{"compound": "C", "space_group": "Fd-3m", "system": "Ge on C's site next to O on C's site, charge +1, spin 1/2, about Cs symmetry, nucleus: C with 4 C at 1.53 to 1.54 Å, 3.7 Å from the atom with the most spin, mean of 2 alike", "method": "DD-PBE0 on HSE06 geometries", "carbon-13 contact hyperfine coupling [MHz]": 11.5, "anisotropic ¹³C HFC A_aniso (A∥ = A_iso + 2A_aniso) [MHz]": 1.53, "atomic spin population (Voronoi partitioning) [electrons]": 0.011}
{"compound": "4H-SiC", "system": "complex of a substitutional Cl impurity at the C site and a substitutional vanadium impurity at the Si site, 4H polytype, charge +3, spin 1/2, on the quasi-cubic site of C and the quasi-cubic site of Si, about Cs symmetry, nucleus: C with 3 Si at 1.86 to 1.87 Å and 1 V at 1.95 Å, 1.95 Å from the atom with the most spin, mean of 2 alike", "method": "HSE", "carbon-13 contact hyperfine coupling [MHz]": -13.4, "anisotropic ¹³C HFC A_aniso (A∥ = A_iso + 2A_aniso) [MHz]": 3.36, "atomic spin population (Voronoi partitioning) [electrons]": 0.008, "s-orbital spin population in the atom's PAW sphere [electrons]": -0.002, "p-projected spin magnetization within the atom's PAW sphere [electrons]": -0.003}